Task: estimate the DFT-r2SCAN result for a neutral Ta-on-Mo antisite in TaMo3 in R-3m (32-atom cell).
Answer: mean density of states in a window of roughly ±0.4 eV centred on EF 0.485 states/eV per atom

Task: estimate the SCAN result for a (010)-oriented surface of MnP-type platinum monogermanide in Pnma (7.4 Å thick film).
Answer: mean density of states in a window of roughly ±0.4 eV centred on EF 0.438 states/eV per atom

Task: estimate the DFT-PBE result for a neutral vacant Al site (site 1 of 4) in orthorhombic Nb3Al5 in Pmmm (simulation box of 32 atoms).
Answer: mean density of states in a window of roughly ±0.4 eV centred on EF 0.519 states/eV per atom

Task: estimate the DFT-r2SCAN result for a neutral Co vacancy in Co4Al3Fe in Im-3m (32-atom cell).
Answer: mean density of states in a window of roughly ±0.4 eV centred on EF 0.475 states/eV per atom, spin polarisation in the vicinity of the Fermi level 0.97 %, cell spin magnetic moment 21.29 μB and largest single-site spin moment (m_max) 2.885 μB

Task: estimate the rVV10 result for a neutral Ge-on-Si antisite defect (next to 3 Ge, 2 Si and 5 W) in orthorhombic W2GeSi3 in Amm2 (simulation box of 36 atoms).
Answer: mean density of states in a window of roughly ±0.4 eV centred on EF 0.182 states/eV per atom

Task: estimate the vdW-DF-C09 result for a neutral vacant Ru site in rhombohedral RuNiGe4 in R-3m (simulation box of 24 atoms).
Answer: mean density of states in a window of roughly ±0.4 eV centred on EF 0.475 states/eV per atom

Task: estimate the DFT-PBE result for orthorhombic NbW2MoSe8 in Pmm2.
Answer: mean density of states in a window of roughly ±0.4 eV centred on EF 0.267 states/eV per atom

Task: estimate the DFT-PBE result for MoN in P63/mmc.
Answer: mean density of states in a window of roughly ±0.4 eV centred on EF 0.439 states/eV per atom

Task: estimate the PBE+rVV10L result for a Zn atom occupying an In lattice site in hexagonal Ti2InN in P6_3/mmc (25% Zn doping).
Answer: mean density of states in a window of roughly ±0.4 eV centred on EF 0.490 states/eV per atom

Task: estimate the DFT-PBEsol result for monoclinic SnGe3 in Cm.
Answer: mean density of states in a window of roughly ±0.4 eV centred on EF 0.102 states/eV per atom

Q: What does DFT-PBE give for hexagonal Y3Ag3Pb2Si in P-62m (remark: doubtful: the average over energy may be far from the value at the Fermi level itself, and can even change the other way)?
A: The mean density of states in a window of roughly ±0.4 eV centred on EF is 0.254 states/eV per atom.

Q: What does DFT-r2SCAN give for a neutral Ti-on-Ge antisite defect (site 3 of 3) in monoclinic Ti4Ge3Si5 in C2 (simulation box of 36 atoms)?
A: The mean density of states in a window of roughly ±0.4 eV centred on EF is 0.410 states/eV per atom.